Within DFT-LDA, a sheet of Y2Se3 [R-3m] (2 layers) is found to have an ionization potential of 6.72 eV.
Within DFT (PBEsol), ordered Ge0.7Si0.3 [Cm, no. 8] is found to have a lattice constant a of 6.866 Å, a lattice constant b of 3.964 Å and a lattice constant c of 16.34 Å.
The (010) surface of IrPd3 [P2_1/m, no. 11] (7.7 Å thin film) was studied in DFT-LDA, where its work function equals 5.41 eV.
Within DFT (PBE), a P_O center (next to 3 Mg and 1 Zn) in ordered Mg0.5Zn0.5O [P3m1, no. 156] (on 1 of 18 sublattice sites) is found to have a substitution energy of 6.88 eV.